Computed values

formula	space group	system	method	remark	net spin moment [μ_B/atom]	measured
orthorhombic La3Mn2N5 (100) surface	Immm, orthorhombic	7.2 Å thin film	HSE06	not the ground state	0.5	-
monoclinic MnCo4Ni2	Cm, monoclinic	-	PBEsol	-	0.9	-
tetragonal Co2PtNi (100) surface	I4/mmm, tetragonal	3.6 Å thin film	WC	-	1.3	-
tetragonal RhCo4Ga5 (110) surface	P4/mmm, tetragonal	6.1 Å thin film	PBEsol	doubtful	0.1	-
NbMnCoGa	-	thin film exposing the (110) face, approx. thickness 10 Å, Rh instead of the outermost Co	PBEsol	-	0.2	-
MnFe4PtNi4	P4mm	-	r2SCAN	-	1.9	-
FeCoSi	-	(010) film, about 7 Å thick, with Zr for the outermost Co	HSE06	-	0.9	-
CoNi3	P-6m2	-	PBEsol	-	0.9	Co0.25Ni0.75 (alloy, fcc, Fm-3m): saturation moment per atom 0.876 μB (298 K)